Computed values

Q: What does PET-MAD-S 1.6+D3(BJ) (machine-learned potential) give for ordered BiSeBr0.75Cl0.25 (space group No. 8)?
A: The Hill-averaged shear modulus G_H is 12.68 GPa, the VRH-averaged elastic modulus E is 32.04 GPa and the ν (Hill average) is 0.263.

Task: estimate the PET-OMat-S (machine-learned potential) result for Ti2Cu3Ga (space group No. 166).
Answer: Hill-averaged shear modulus G_H 57.11 GPa, VRH-averaged elastic modulus E 147.6 GPa, c11 201.1 GPa, c12 79.02 GPa, c13 78.52 GPa and c33 192.9 GPa

Task: estimate the GGA-PBEsol result for K2NaRhF6 (space group Fm-3m).
Answer: Hill-averaged shear modulus G_H 24.27 GPa, VRH-averaged elastic modulus E 62.34 GPa, c11 105.0 GPa, c12 19.73 GPa and c44 16.34 GPa

Task: estimate the MACE-MPA-0 (machine-learned potential) result for Ti4IrAg (space group No. 123).
Answer: Hill-averaged shear modulus G_H 59.88 GPa, VRH-averaged elastic modulus E 158.0 GPa, c11 240.0 GPa, c12 110.0 GPa, c13 122.5 GPa and c33 154.8 GPa

Q: What does GGA-PBEsol give for Sn4Se2STe (space group Cmmm)?
A: The Hill-averaged shear modulus G_H is 29.54 GPa, the VRH-averaged elastic modulus E is 74.95 GPa, the ν (Hill average) is 0.269, the v_L (polycrystal) is 3.892 km/s, the aggregate shear-wave velocity V_S is 2.188 km/s and the Θ_D (elastic) is 242.6 K.

Task: estimate the PET-MAD-S 1.6 (machine-learned potential) result for CsRbLi2HfSe4 (space group No. 3).
Answer: Hill-averaged shear modulus G_H 10.31 GPa, VRH-averaged elastic modulus E 25.94 GPa, ω_max(Γ) of the simulation cell 393.9 cm⁻¹, ν (Hill average) 0.258, v_L (polycrystal) 2.695 km/s and aggregate shear-wave velocity V_S 1.540 km/s

Q: What does GGA-PBEsol give for YLuCu2Te4 (space group P2/m)?
A: The Hill-averaged shear modulus G_H is 21.92 GPa, the VRH-averaged elastic modulus E is 57.05 GPa, the ν (Hill average) is 0.301, the v_L (polycrystal) is 3.298 km/s, the aggregate shear-wave velocity V_S is 1.758 km/s and the Θ_D (elastic) is 196.4 K.

Task: estimate the PET-OMat-S (machine-learned potential) result for CaCo2SiP (space group No. 107).
Answer: Hill-averaged shear modulus G_H 82.30 GPa, VRH-averaged elastic modulus E 197.5 GPa, c11 219.5 GPa, c12 51.00 GPa, c13 67.29 GPa and c33 178.1 GPa